DFT results

O<sub>4</sub>Pr<sub>4</sub>SeTe (space group No. 123), temperature: 300; Boltzmann equation in r2SCAN; mean lattice thermal conductivity at 300 K by the Boltzmann equation in r2SCAN: 5.07 W/(m K); lattice thermal conductivity in r2SCAN at 300 K in the worst direction: 1.77 W/(m K); ratio of the lattice thermal conductivity in r2SCAN at 300 K in the best direction to that in the worst: 3.8; mean width of the phonons, as a share of their frequency, in r2SCAN at 300 K: 1.8 %; share of the lattice thermal conductivity that is tunnelling between modes at 300 K by the Boltzmann equation in r2SCAN: 3 %